We ran r2SCAN on substitutional lithium on the zinc site (LiZn) in wurtzite ZnO (charge -1) and found that its on-site force constant of Li (softest direction) is 4.7 eV/Å², its on-site force constant of Li (intermediate direction) is 5.0 eV/Å² and its on-site force constant of Li (stiffest direction) is 5.0 eV/Å².

We ran transition-state theory on r²SCAN-D4//PBE0-D3(BJ) on the gas-phase reaction ZrCp(OiPr)3 → ZrCpH(OiPr)2 + Me2CO (remark: not checked against measurements; the saddle lies below the separated products) and found that its log10 of the high-pressure rate constant in s⁻¹ (200 °C) is -8.5, its log10 of the high-pressure rate constant in s⁻¹ (300 °C) is -4.8 and its log10 of the high-pressure rate constant in s⁻¹ (400 °C) is -2.1.

We ran HSE06 ΔSCF on r²SCAN+rVV10 geometries on a surface Si atom (bonded to 3 Si, and to Si of the adsorbate; 0.3 Å below the adsorbate-free surface's top heavy atom) beside reacted trisilylamine (split into H8NSi3 (on Si) and H (on Si)) on clean Si(100)-p(2×2) with buckled dimers (coverage 0.85 per nm²) (remark: its lab check passed, but had no case like this; other products may be lower) and found that its core-level Si 2p3/2 binding energy (from the vacuum level of the adsorbate-free surface, calibrated to one measured line) is 104.49 eV and its core-level Si 2p3/2 binding-energy shift (relative to the substrate's own line) is 0.20 eV.

We ran HSE06 on substitutional fluorine on the arsenic site (FAs) in zinc-blende GaAs (F-43m) (in its lowest form at each charge) and found that its change in formation energy at a hydrostatic volume change of -1.5% (charge +2, Fermi level at the valence band top) is 62 meV, its change in formation energy at a hydrostatic volume change of +1.5% (charge +2, Fermi level at the valence band top) is -66 meV, its change in formation energy at -2% biaxial strain in the (001) plane in the most favourable orientation (charge +2, Fermi level at the valence band top) is 143 meV, its change in formation energy at +2% biaxial strain in the (001) plane in the most favourable orientation (charge +2, Fermi level at the valence band top) is 108 meV, its change in formation energy at -1% strain under uniaxial stress along [110] in the most favourable orientation (charge +2, Fermi level at the valence band top) is 76 meV and its change in formation energy at +1% strain under uniaxial stress along [110] in the most favourable orientation (charge +2, Fermi level at the valence band top) is 16 meV.

When the reaction Si2H6(g) → SiH3* + SiH3* (dissociative adsorption; SiH3 goes to the Si atom and SiH3 to the Ga atom) at the two atoms of one dimer (bare Si and bare Ga) on otherwise H-covered Si(001)-2×1 (2.36 nm² cell) is calculated with transition-state theory on r²SCAN+rVV10 (remark: this method missed its lab check on barriers), the log10 of the rate constant of crossing the barrier in s⁻¹ (from the adsorbed state, 800 °C) is 10.1 and the log10 of the rate constant of crossing the barrier in s⁻¹ (from the adsorbed state, 1000 °C) is 10.4.

We ran LDA on tetragonal (P42/nmc) ZrO2 with Y on 12.5% of the cation sites and compensating vacancies on 3.12% of the O sites, with the dopants filling adjacent cation planes in turn, normal to the polar phase's a axis (stress-free, Zr28Y4O62 cell) (remark: not checked against measurements) and found that its shortest edge of the pseudocubic cell is 5.076 Å, its middle edge of the pseudocubic cell is 5.078 Å and its longest edge of the pseudocubic cell is 5.088 Å.

We ran r²SCAN-D4//ωB97X-D3(BJ) on gaseous NiOCl (name: chlorooxonickel) (remark: not checked against measurements; lacks the spin-orbit correction) and found that its adiabatic ionization energy (the cation is rearranged) is 11.24 eV.

We ran RPBE on rescaled rev-vdW-DF2 geometries on In substituting for one Cu atom in the first layer of the Cu(100) surface (remark: the same calculation in rev-vdW-DF2 missed its lab check on pure metals) and found that its substitution energy (In taken from gaseous InH3 minus 3/2 H2, Cu returned to solid Cu) is -2.31 eV and its segregation energy (from the like site 5.4 Å deep, negative if this site is favored) is -0.95 eV.

We ran B2GP-PLYP-D3(BJ)//ωB97X-D3(BJ) on the gas-phase dissociative ionization e⁻ + CClI2 → CClI⁺ + I + 2 e⁻ (remark: not checked against measurements) and found that its thermochemical threshold energy at 0 K is 10.31 eV.

When monolayer GeS (SnS type) (at +2% strain along the zigzag axis with the other axis held, in a form with no polar shift, on the polar form's lattice) is calculated with LDA (remark: not checked against measurements), the energy relative to the polar form is 79.98 meV per 4-atom cell.

When the reaction AsH3(g) → AsH2* + H* (dissociative adsorption) at the two atoms of one dimer (bare Si and bare Si) on clean Si0.25Ge0.75(001)-(2×1) surface of a layer commensurate with the silicon lattice (−3.0% in-plane strain) (2.36 nm² cell) is calculated with rev-vdW-DF2//r²SCAN+rVV10 (remark: not checked against measurements; one random arrangement of the alloy), the adsorption energy before reaction (negative if bound) is -0.73 eV and the reaction energy (from the separated reactants to the product) is -2.12 eV.

When a rutile TiO2 supercell (8 formula units) with 4 Ga and 4 Ta substituting for Ti atoms (lowest arrangement found, stress-free, space group P-421m, the ideal rutile cell's axes a ≤ b) is calculated with LDA (remark: the same calculation in PBEsol on the r2SCAN+rVV10 structure missed its lab check), the optical permittivity along a is 5.10, the optical permittivity along b is 5.10 and the optical permittivity along c is 5.44.

When an N atom (in C8H25N4Sn; bonded to 2 C and Sn; one of 2 alike) of reacted Sn(NMe2)4 (turned into C8H25N4Sn (with H from the slab, on Ga and O)) on amorphous InGaZnO4 surface at a coverage of 6.9 OH per nm² (coverage 0.86 per nm²) is calculated with r²SCAN on r²SCAN+rVV10 geometries (remark: one small patch, and a learned potential made the glass; the surface is metastable, as it has a lower form; other products may be lower), the Bader charge of N (ground state) is -1.29 e, the Bader charge of N (with the core hole, counting its charge) is -1.19 e, the adsorbate's gain of Bader electrons with the core hole (which overstates the charge transfer) is 0.15 and the range of the initial-state N 1s shifts over the like atoms (highest less lowest) is 0.17 eV.

When the reaction 1/2 O2(g) → O(surface) on O/Al(111) with 21.8 O atoms nm⁻² adsorbed on the originally clean surface (0.83 nm² cell) is calculated with r²SCAN+rVV10 (remark: this method missed its lab check; a rebuilt layer, which a real surface needn't reach), the mean reaction energy (from zero up to this coverage) is -5.16 eV and the mean reaction energy (from 14.5 per nm² up to this coverage) is -5.27 eV.

When the reaction O-H* + O-Zr(C5H5)(NMe2)2* → (O)2Zr(C5H5)(NMe2)* + HNMe2 (later ligand exchange; following O-H* + ZrCp(NMe2)3 → O-Zr(C5H5)(NMe2)2* + HNMe2; the grafted Zr is bonded to two O of the surface) on hydroxylated monoclinic ZrO2(-111), with 4.5 bridging OH per nm² (1.33 nm² cell) is calculated with HSE06-D3(BJ)//r²SCAN+rVV10 (remark: r2SCAN+rVV10 missed its lab check on barriers; a higher saddle may lie on the way; may be largely strain), the activation barrier is 0.76 eV and the reverse barrier (from the adsorbed products) is 0.65 eV.

We ran r2SCAN on a Zn atom (bonded to 4 O at 1.92 to 1.99 Å) in amorphous In-Ga-Zn oxide (In:Ga:Zn = 5:1:3) (defect-free, quenched sample 1) (remark: such values missed their lab check; a learned potential made the glass) and found that its quadrupole coupling C_Q of ⁶⁷Zn is -18.7 MHz and its field-gradient asymmetry η is 0.57.